DFT results

DFT-HSE06 predicts that the (100) surface of Ca5Ge3O11 (P-1) (ending in 2 O over Ca (out of CaGe), Ge (out of CaGe) and 2 O, from the bulk band edges) has an IP of 7.0 eV.
r2SCAN+rVV10 with HSE06 band edges gives a P monovacancy (V<sub>P</sub>) in Nb<sub>2</sub>PS<sub>10</sub> (P2<sub>1</sub>2<sub>1</sub>2, no. 18) (remark: further charges may be stable) a spectral width of the emission at room temperature (e⁻ capture, initial q = 0) of 0.25 eV.
DFT-r2SCAN gives a (001) slab of Sn<sub>3</sub>La<sub>5</sub>O (I4/mcm, no. 140) (terminated by 2 La, with SnO beneath and, on the other side, LaSn<sub>2</sub>-terminated, with 2 La beneath) an average surface energy of the two slab faces of 1.06 J m-2 and a mean tensile surface stress τ (in-plane average) of 1.7 N/m.
r2SCAN with HSE06 band edges gives N replacing Se (N<sub>Se</sub>) in ordered Mg<sub>0.125</sub>Zn<sub>0.875</sub>Se (F-43m, no. 216) (16e position (0.13, 0.13, 0.13), grown under conditions most conducive to this defect) (remark: further charges may be stable) a formation energy at the VBM for charge state +1 of 2.94 eV, a formation energy at the VBM for charge state 0 of 2.61 eV and a formation energy at the VBM for charge state -1 of 2.77 eV.